Calculated properties

Task: estimate the DFT-r2SCAN result for the (100) surface of MnP-type molybdenum monoarsenide (Pnma, orthorhombic) (6.1-Å-thick slab) (remark: doubtful: it includes the strain energy of another functional's geometry).
Answer: surface energy 2.11 J/m2

Q: What does DFT-PBE give for the (010) surface of Cd5SeTe4 (R3m, rhombohedral) (9.3-Å-thick slab)?
A: The surface energy is 0.19 J/m2.

Task: estimate the DFT-PBEsol result for the (110) surface of BeOs2Si (Fm-3m, cubic) (6.1-Å-thick slab).
Answer: surface energy 2.67 J/m2

Q: What does DFT-r2SCAN give for the (010) surface of NbW2Mo2 (Cm, monoclinic) (4.5-Å-thick slab) (remark: doubtful: it includes the strain energy of another functional's geometry)?
A: The surface energy is 3.03 J/m2.

Task: estimate the DFT-PBE result for the (101) surface of La2Ni2In (P4/mbm) (5.2 Å film).
Answer: surface energy 0.94 J/m2

Q: What does DFT-r2SCAN give for the (110) surface of marcasite-type copper diselenide (7.9-Å-thick slab) (remark: doubtful: it includes the strain energy of another functional's geometry)?
A: The surface energy is 0.51 J/m2.

Measurements on HfC (phase not stated) find a mean surface energy of 1.825 J/m² (1773 K, multiphase equilibrium).
Q: What does vdW-DF2 give for the (001) surface of NaCl-type hafnium carbide (6.9-Å-thick slab) (remark: doubtful: it includes the strain energy of another functional's geometry)?
A: The surface energy is 1.54 J/m2.

Task: estimate the DFT-PBE result for the (100) surface of LaIrSi3 (I4mm, tetragonal) (6.4-Å-thick slab) (remark: doubtful: it includes the strain energy of another functional's geometry).
Answer: surface energy 1.28 J/m2

Q: What does DFT-PBE give for the (11-20) surface of MgZn2O3 (P3m1, trigonal) (4.9-Å-thick slab)?
A: The surface energy is 1.04 J/m2.

Task: estimate the DFT-PBEsol result for the (100) surface of MnCoB2 (Pmn21, orthorhombic) (4.5-Å-thick slab).
Answer: surface energy 3.43 J/m2

Q: What does EAM (force field) give for the (001) surface of MgAg2 (Cmcm) (4.8 Å film)?
A: The surface energy is 0.72 J/m2.

Task: estimate the DFT-PBEsol result for the (11-20) surface of BaAlSiH (P3m1, trigonal) (4.3-Å-thick slab).
Answer: surface energy 0.92 J/m2

Q: What does PET-OMAD-S (machine-learned potential) give for the (110) surface of TiRhCoAl (P4mm, tetragonal) (4.2-Å-thick slab)?
A: The surface energy is 1.82 J/m2.

Q: What does SevenNet-l3i5 (machine-learned potential) give for the (001) surface of CoNiGeSi (P21, monoclinic) (4.6-Å-thick slab)?
A: The surface energy is 0.90 J/m2.

Task: estimate the PW91 result for the (110) surface of zirconium titanate (C2/m, monoclinic) (3.6-Å-thick slab) (remark: doubtful: it includes the strain energy of another functional's geometry).
Answer: surface energy 0.55 J/m2

Task: estimate the DFT-r2SCAN result for the (110) surface of Ga3AsSb2 (Cmc21) (12.4 Å film) (remark: doubtful: it includes the strain energy of another functional's geometry).
Answer: surface energy 0.50 J/m2

Q: What does DFT-PBE give for the (110) surface of zinc-blende cadmium telluride (F-43m, cubic) (11.6-Å-thick slab) (remark: doubtful: it includes the strain energy of another functional's geometry)?
A: The surface energy is 0.21 J/m2.

Q: What does DFT-PBEsol give for the (111) surface of fluorite-type cobalt disilicide (Fm-3m, cubic) (18.4-Å-thick slab)?
A: The surface energy is 1.74 J/m2.

Task: estimate the PET-OMat-S (machine-learned potential) result for the (11-20) surface of InGaAlAs3 (P3m1, trigonal) (10.3-Å-thick slab).
Answer: surface energy 0.52 J/m2

Q: What does DFT-PBEsol give for the (100) surface of epsilon-Ag3Sn (Pmmn, orthorhombic) (7.1-Å-thick slab)?
A: The surface energy is 0.79 J/m2.

Q: What does DFT-PBEsol give for the (010) surface of InGa3As3Sb (Cm, monoclinic) (4.2-Å-thick slab)?
A: The surface energy is 0.46 J/m2.

Task: estimate the PET-OMat-S (machine-learned potential) result for the (010) surface of Pt2Mo-type VNi2 (Immm, orthorhombic) (3.5-Å-thick slab).
Answer: surface energy 2.81 J/m2

Experiment gives ZrO2 (tetragonal, P42/nmc) a mean surface energy of 0.9 J/m² (nanostructure, surface enthalpy, nanocrystalline samples, area from XRD crystallite size, oxide melt solution calorimetry).
Q: What does RPBE give for the (100) surface of t-zirconia (3.6-Å-thick slab) (remark: doubtful: it includes the strain energy of another functional's geometry)?
A: The surface energy is 0.77 J/m2.

Q: What does AM05 give for the (100) surface of WMoSi4 (C2/m, monoclinic) (3.9-Å-thick slab) (remark: doubtful: it includes the strain energy of another functional's geometry)?
A: The surface energy is 2.80 J/m2.

Task: estimate the PET-MAD-S 1.6 (machine-learned potential) result for the (100) surface of Sr2ZrTiO6 (I4/m) (11.2 Å film).
Answer: surface energy 1.20 J/m2

Q: What does rigid-ion Morse (force field) give for the (010) surface of SnGeO4 (Cmmm) (9.8 Å film)?
A: The surface energy is 1.95 J/m2.

Task: estimate the DFT-PBEsol result for the (10-10) surface of wurtzite gallium nitride (5.5-Å-thick slab).
Answer: surface energy 1.62 J/m2

Q: What does MACE-MPA-0 (machine-learned potential) give for the (100) surface of AgCuIn2S4 (I-4) (11.2 Å film)?
A: The surface energy is 0.72 J/m2.

Q: What does PBE+U give for the (010) surface of MgV2O6 (C2/m) (5.2 Å film) (remark: doubtful: it includes the strain energy of another functional's geometry)?
A: The surface energy is 0.42 J/m2.

Task: estimate the MACE-MPA-0 (machine-learned potential) result for the (010) surface of PdNiSi2 (Pmc21, orthorhombic) (5.8-Å-thick slab).
Answer: surface energy 1.70 J/m2

Q: What does SevenNet-l3i5 (machine-learned potential) give for the (111) surface of fluorite-type platinum dialuminide (Fm-3m, cubic) (10.2-Å-thick slab)?
A: The surface energy is 0.99 J/m2.

Q: What does DFT-PBE give for the (010) surface of ZrRuP (Pnma) (3.9 Å film) (remark: doubtful: it includes the strain energy of another functional's geometry)?
A: The surface energy is 2.16 J/m2.